TlCuTe (P2_1/m) by a fit to the RPA's screening (on r2SCAN's bands) → inverse range of the screening 1.21 Å⁻¹
Ag2SiP2 (I-42d) by a fit to the RPA's screening (on r2SCAN's bands) → inverse range of the screening 1.30 Å⁻¹
BiIn2AsS6 (P2_1) by a fit to the RPA's screening (on r2SCAN's bands) → inverse range of the screening 1.25 Å⁻¹
Sr2Zn2As3 (C2/m) by a fit to the RPA's screening (on r2SCAN's bands) → inverse range of the screening 1.21 Å⁻¹
BiTa3O9 (P21/m) by a fit to the RPA's screening (on r2SCAN's bands) → inverse range of the screening 1.36 Å⁻¹
AgMg2InS4 (Pmn2_1) by a fit to the RPA's screening (on r2SCAN's bands) → inverse range of the screening 1.21 Å⁻¹
Bi3ScO6 (R-3) by a fit to the RPA's screening (on r2SCAN's bands) → inverse range of the screening 1.30 Å⁻¹
ordered CdTe0.5Se0.5 (I-42d) by a fit to the RPA's screening (on r2SCAN's bands) → inverse range of the screening 1.15 Å⁻¹
bismuth triazide (P-1) by a fit to the RPA's screening (on r2SCAN's bands) → inverse range of the screening 1.28 Å⁻¹
As16S17 (P1) by a fit to the RPA's screening (on r2SCAN's bands) → inverse range of the screening 1.20 Å⁻¹
Pb2MgTeO6 (Fm-3m) by a fit to the RPA's screening (on r2SCAN's bands) → inverse range of the screening 1.39 Å⁻¹
Ba3(BO3)As (P6_3/mmc) by a fit to the RPA's screening (on r2SCAN's bands) → inverse range of the screening 1.23 Å⁻¹
tungsten difluoride dioxide (Pmc2_1) by a fit to the RPA's screening (on r2SCAN's bands) → inverse range of the screening 1.16 Å⁻¹
HgCd4Ga2Se8 (P2) by a fit to the RPA's screening (on r2SCAN's bands) → inverse range of the screening 1.18 Å⁻¹
Cu2MgSiSe4 (I-4) by a fit to the RPA's screening (on r2SCAN's bands) → inverse range of the screening 1.22 Å⁻¹
Ba2Hf3O8 (C2/m) by a fit to the RPA's screening (on r2SCAN's bands) → inverse range of the screening 1.37 Å⁻¹
LuBi3O6 (R-3) by a fit to the RPA's screening (on r2SCAN's bands) → inverse range of the screening 1.29 Å⁻¹
RhSbTe (P2_13) by a fit to the RPA's screening (on r2SCAN's bands) → inverse range of the screening 1.34 Å⁻¹
AgMg2InTe4 (I-42m) by a fit to the RPA's screening (on r2SCAN's bands) → inverse range of the screening 1.11 Å⁻¹
geikielite (magnesium titanate) by a fit to the RPA's screening (on r2SCAN's bands) → inverse range of the screening 1.45 Å⁻¹
ZrGe2O6 (Pbcn) by a fit to the RPA's screening (on r2SCAN's bands) → inverse range of the screening 1.49 Å⁻¹
calcium ferrite-type strontium indate by a fit to the RPA's screening (on r2SCAN's bands) → inverse range of the screening 1.42 Å⁻¹
SrCaLaBiO6 (Pc) by a fit to the RPA's screening (on r2SCAN's bands) → inverse range of the screening 1.39 Å⁻¹
digallium pentatelluride (I4/m) by a fit to the RPA's screening (on r2SCAN's bands) → inverse range of the screening 1.16 Å⁻¹
InGeSe (R-3m) by a fit to the RPA's screening (on r2SCAN's bands) → inverse range of the screening 1.16 Å⁻¹
Ag2GeS3 (P2_1/c) by a fit to the RPA's screening (on r2SCAN's bands) → inverse range of the screening 1.26 Å⁻¹
ordered Sr0.5Ca0.5P (P-62m) by a fit to the RPA's screening (on r2SCAN's bands) → inverse range of the screening 1.21 Å⁻¹
TlCdHfF7 (Cmcm) by a fit to the RPA's screening (on r2SCAN's bands) → inverse range of the screening 1.35 Å⁻¹